With one-shot HSE06 on r²SCAN+rVV10 orbitals and geometries, we obtain for an unsupported 8-cation-layer (110) slab cleaved from ferroelectric o-ZrO₂ (Pca21) (polar axis: c, adsorbed HCl: 1 per face, cell area: 37 Å²) (remark: not checked against measurements; sensitive to the arrangement of H; the k-mesh can miss a band edge) a mean IE of the two faces of 8.71 eV, an electron affinity χ (two-surface average) of 3.12 eV and a theoretical bandgap (counting any surface states) of 5.59 eV.
With r²SCAN+rVV10, we obtain for a free-standing (101) film of 6 cation layers cut from tetragonal (P42/nmc) HfO2 (indexed on a 3.6 × 3.6 × 5.2 Å cell, bare, doped with 1 N for O and 1 F for O per 45 Å² cell, dopants in the middle layers) (remark: not checked against measurements; the doped film is only metastable; the k-mesh can miss a band edge) an ionization energy of the surface with the higher vacuum level of 7.13 eV, an ionization energy of the surface with the lower vacuum level of 7.03 eV, an electron affinity of the surface with the higher vacuum level of 2.44 eV, a χ (surface with lower E_vac) of 2.34 eV and a theoretical bandgap (counting any surface states) of 4.69 eV.
With r²SCAN+rVV10, we obtain for a free-standing (101) film of 6 cation layers cut from tetragonal (P42/nmc) Hf0.5Zr0.5O2 (indexed on a 3.6 × 3.6 × 5.2 Å cell, Hf and Zr in alternate planes, bare) (remark: the same calculation in HSE06 missed its lab check; the k-mesh can miss a band edge) an ionisation energy I from bulk Ev (mean of top and bottom faces) of 7.62 eV.